Crystal & Symmetry & Case & Theory & Remark & Result \\
\hline
wurtzite SiGe & - & [0001] axis strained uniaxially by -3.6% & r²SCAN & - & softest optical mode frequency at q = 0 (negative if unstable) 65.77 cm⁻¹ \\
BaSrTi2O6 & Amm2 & - & GGA-PBEsol & doubtful & softest optical mode frequency at q = 0 (negative if unstable) -42.45 cm⁻¹ \\
lanthanum yttrium aluminum oxide LaYAl$_{2}$O$_{6}$ & P4/mmm & - & SevenNet-0 (machine-learned potential) & - & softest optical mode frequency at q = 0 (negative if unstable) -85.93 cm⁻¹ \\
titanium sulfide TiS$_{2}$ & P$\bar{3}$m1 & [1$\bar{1}$00] axis strained uniaxially by -2.4% & LDA & - & softest optical mode frequency at q = 0 (negative if unstable) 199.4 cm⁻¹ \\
ytterbium titanium oxide Yb$_{2}$Ti$_{2}$O$_{7}$ & Fd$\bar{3}$m & biaxially strained by +4.5% in the (001) plane, cell otherwise fixed & GGA-PBEsol & - & softest optical mode frequency at q = 0 (negative if unstable) -156.4 cm⁻¹; one-third of the trace of the high-frequency dielectric tensor 6.112; directionally averaged long-wavelength refractive index 2.472; Δn (n$_{e}$ − n$_{o}$) -0.035 \\
rock-salt YN & Fm-3m & +0.8% uniaxial strain along [110] & PET-OMat-S+D3(BJ) (machine-learned potential) & - & softest optical mode frequency at q = 0 (negative if unstable) 174.8 cm⁻¹ \\
BiSbSe$_{4}$ & Cmcm & - & PET-OMat-S (machine-learned potential) & - & softest optical mode frequency at q = 0 (negative if unstable) -41.62 cm⁻¹ \\
In2PAs & P-4m2 & +2.4% shear strain between [110] and [001] & GGA-PBEsol & - & softest optical mode frequency at q = 0 (negative if unstable) 55.78 cm⁻¹ \\